Relaxed structures from a DFT study of InAlP2 (P-4m2) with Si on 12.5% of the Al sites (1.4×10²¹ cm⁻³); ordered alloy, periodic array of neutral dopants, at the undoped r2SCAN lattice

They can include metastable forms, forms that only their symmetry keeps from distorting, and reference structures, such as a clean host or a free molecule. Many lattices were held, and may come from another functional.

A doped cell (Al7In8SiP16), relaxed in r2SCAN on the undoped crystal's lattice:
{"group": "I-42m", "cell": {"a": 11.36, "c": 11.388}, "sites": [["Al", "2b", 0, 0, 0.5], ["Al", "4c", 0, 0.5, 0], ["Al", "8i", 0.2488, 0.2488, 0.9979], ["In", "16j", 0.0017, 0.2493, 0.7501], ["P", "8i", 0.1204, 0.1204, 0.1101], ["P", "8i", 0.1262, 0.1262, 0.6123], ["P", "16j", 0.1247, 0.3745, 0.3859], ["Si", "2a", 0, 0, 0]]}
